## Ge1 O3 Sn1 in R-3, temperature: 300, carriers: holes, doping: 19
DFT (r2SCAN) results
ratio of the maximum p-type power factor along the best axis to the worst-axis power factor at the same carrier concentration (AMSET, 300 K): 1.5
deformation potential E_def of the valence band: 3.7 eV
electronic relative permittivity εel provided to AMSET: 4.4

## Al2GeO5 in Cmcm, temperature: 300, carriers: holes, doping: 19
DFT (r2SCAN) results
ratio of the maximum p-type power factor along the best axis to the worst-axis power factor at the same carrier concentration (AMSET, 300 K): 1.2
peak p-type ZT at 300 K with an assumed lattice thermal conductivity: 0.37
deformation potential E_def of the valence band: 1.3 eV
electronic relative permittivity εel provided to AMSET: 3.2
static dielectric constant used in AMSET: 11.7

## BN in F-43m, temperature: 300, carriers: holes, doping: 19
DFT (r2SCAN) results
ratio of the maximum p-type power factor along the best axis to the worst-axis power factor at the same carrier concentration (AMSET, 300 K): 1.0
peak p-type ZT at 300 K with an assumed lattice thermal conductivity: 0.88
deformation potential E_def of the valence band: 4.1 eV
electronic relative permittivity εel provided to AMSET: 4.5
static dielectric constant used in AMSET: 6.9

## Al3 Li1 Sb2 Sn1 in Imm2, temperature: 300, carriers: holes, doping: 19
DFT (r2SCAN) results
ratio of the maximum p-type power factor along the best axis to the worst-axis power factor at the same carrier concentration (AMSET, 300 K): 1.2
peak p-type ZT at 300 K with an assumed lattice thermal conductivity: 0.53
deformation potential E_def of the valence band: 2.8 eV
electronic relative permittivity εel provided to AMSET: 12.3
static dielectric constant used in AMSET: 14.4

## Al1 Ir1 Os1 Si3 in Aea2, temperature: 300, carriers: holes, doping: 19
DFT (r2SCAN) results
ratio of the maximum p-type power factor along the best axis to the worst-axis power factor at the same carrier concentration (AMSET, 300 K): 1.8
peak p-type ZT at 300 K with an assumed lattice thermal conductivity: 0.45
deformation potential E_def of the valence band: 2.4 eV
electronic relative permittivity εel provided to AMSET: 16.8
static dielectric constant used in AMSET: 30.6

## P1 Si1 in P4_2/m, temperature: 300, carriers: holes, doping: 19
DFT (r2SCAN) results
ratio of the maximum p-type power factor along the best axis to the worst-axis power factor at the same carrier concentration (AMSET, 300 K): 3.9
peak p-type ZT at 300 K with an assumed lattice thermal conductivity: 0.36
deformation potential E_def of the valence band: 1.0 eV
electronic relative permittivity εel provided to AMSET: 9.3
static dielectric constant used in AMSET: 10.7

## Cd1 Cu2 P8 in P2_1/c, temperature: 300, carriers: holes, doping: 19
DFT (r2SCAN) results
ratio of the maximum p-type power factor along the best axis to the worst-axis power factor at the same carrier concentration (AMSET, 300 K): 1.9
peak p-type ZT at 300 K with an assumed lattice thermal conductivity: 0.36
deformation potential E_def of the valence band: 1.8 eV
electronic relative permittivity εel provided to AMSET: 13.1